Computed values

Ba1 Pd3 Zn2 (P6/mmm, no. 191)
functional: r2SCAN
density: 8.57 g/cm³
energy above competing phases: -57 meV/atom
cohesive energy: 3.54 eV/atom
states at Fermi level: 0.28 per eV per atom

Ba1 K2 Pb1 (P6$_{3}$/mmc, no. 194)
functional: r2SCAN+rVV10
density: 3.72 g/cm³
energy above competing phases: 81 meV/atom
cohesive energy: 2.10 eV/atom
states at Fermi level: 0.25 per eV per atom

ordered Ga$_{0.5}$Al$_{1.5}$O$_{3}$ (Pna2$_{1}$, no. 33)
functional: r2SCAN, of the electrons alone, at long wavelengths
refractive index: 1.796
birefringence: 0.012

Al1 F6 Li1 Rb2 (Fm$\bar{3}$m, no. 225)
functional: PBEsol, of the electrons alone, at long wavelengths
refractive index: 1.489
birefringence: 0.000